compound	space group	system	functional	result
TiP$_2$Se$_6$	R3, No. 146	-	r2SCAN+rVV10	net moment 0.00 μB/atom
Hf2AgN	P63/mmc	-	DFT (r2SCAN)	density 12.38 g/cm³; energy above competing phases 106 meV/atom; cohesive energy 6.02 eV/atom; states at Fermi level 0.27 per eV per atom
wurtz-kesterite Ag$_2$ZnSiS$_4$	-	-	r2SCAN, without spin-orbit coupling, over all directions	mean electron mass 0.24 m_e
Ca3GeSi2O9	P-1	-	DFT (r2SCAN)	net moment 0.00 μB/atom
CrICl$_2$	C2/m, No. 12	-	r2SCAN+U+rVV10	volume 26.4 Å³/atom
magnesium zinc sulfide (Mg$_2$ZnS$_3$)	Cc, No. 9	C substituting for S	r2SCAN, against HSE06's band edges	defect's donor level, below the conduction-band bottom 3.17 eV; defect's acceptor level, above the valence-band top 1.86 eV; defect's deepest level, from the nearer band edge 1.86 eV
copper platinum selenide (CuPt$_2$Se$_4$)	P2/m, No. 10	neutral vacancy on the Se sublattice	r2SCAN+rVV10	change of the net moment by a vacancy 0.00 μB
potassium hafnium selenide (K$_2$Hf$_3$Se$_6$)	C2/m, No. 12	(131) facet	DFT (r2SCAN)	surface energy 0.32 J/m2